Simulation summary

We ran HSE06 on r2SCAN+rVV10 geometries on zinc blende AlN co-doped with 8.33% Zn and 8.33% Sn on the cation sites (0 GPa, Al$_{40}$Zn$_{4}$Sn$_{4}$N$_{48}$ quasirandom supercell, single configuration) (remark: not checked against measurements) and found that its energy relative to the wurtzite phase is 24.8 meV per formula unit.